HSE12 predicts that the (0 0 1) facet of Ag2Cu3Al in P2/m (13.1 Å thick layer) has a computed band gap of 0.00 eV.
DFT-PBEsol predicts that Cd substituting for In in AgInTe2 in Pna21 (1 in 8) has a substitutional energy of 0.34 eV.
DFT-r2SCAN gives the (11-20) facet of corundum-type Ti2O3 in R-3c (10.1 Å thick layer) an average nearest-neighbor distance ⟨dNN⟩ of 1.962 Å, an extent of the slab's atomic coordinates along the surface normal of 9.349 Å and a closest atom–atom distance of 1.846 Å.
DFT-PBEsol gives the (10-10) facet of WMoC in P-3m1 (7.9 Å thick layer) a N(E) within ~0.2 eV of EF of 0.664 states/eV per atom.